{"compound": "amorphous SiO₂ surface with an OH density of 4.1 nm⁻²", "system": "reaction C4H10O3P* + H* → C4H10 + HO3P* at a full inhibitor layer of butylphosphonic acid (bound by BuPO3H2 + OH* → PC4H10O3* + H2O; 3.4 per nm²), 1.45 nm² of surface per supercell", "method": "optB88-vdW//r2SCAN+rVV10", "remark": "r2SCAN+rVV10 missed its lab check on layers' densities and losses; one patch of a glass that a learned potential made; other bonds change too; the slab has a lower form", "ΔE_rxn (adsorbed products) [eV]": 2.15, "reaction energy ΔE, products fully separated [eV]": 2.86, "desorption energy of the gaseous by-product [eV]": 0.71}
{"compound": "surface step RuOF₄* + Al* → RuOF₃* + AlF* on the (0001) face of ruthenium", "method": "RPBE//rev-vdW-DF2", "remark": "this method puts whole depositions too far uphill", "reaction energy E_rxn, non-interacting separate adsorbates [eV]": -2.48}
{"compound": "surface step HCOOH* + O* → HCOO* + OH* on the (321) face of molybdenum", "method": "rev-vdW-DF2", "remark": "not checked against measurements", "reaction energy E_rxn, non-interacting separate adsorbates [eV]": -0.62}
{"compound": "the reaction SiHOC(CF3)(CHC(CF3)(O))* → SiOC(CF3)(CHC(CF3)(O))* + H* on Ir(211)", "method": "r2SCAN+rVV10//rev-vdW-DF2", "remark": "not checked against measurements", "reaction energy E_rxn, non-interacting separate adsorbates [eV]": -1.33}
{"compound": "decomposition step of surface-bound cyclic CCH(O)CH₂CH₂CCHCH₂CH₂ to cyclic CCH(O)CH₂CH₂CCHCH₂CH plus adsorbed H on Rh(111)", "method": "rev-vdW-DF2", "remark": "not checked against measurements", "reaction energy E_rxn, non-interacting separate adsorbates [eV]": -0.41}
{"compound": "Cu(100), with half a layer of Cl in fourfold hollows (c(2×2))", "system": "reaction Cl* + BuSH → SBu* + HCl (BuSH = butanethiol), 1.01 nm² of surface per supercell", "method": "RPBE//r2SCAN+rVV10", "remark": "not checked against measurements", "E(adsorbed products) − E(separated reactants) [eV]": 0.67, "reaction energy including product desorption, relative to the separated reactants [eV]": 0.64, "ΔE_rxn (separated reactants → separated products, surface annealed) [eV]": 0.54, "desorption energy of the gaseous by-product [eV]": -0.02}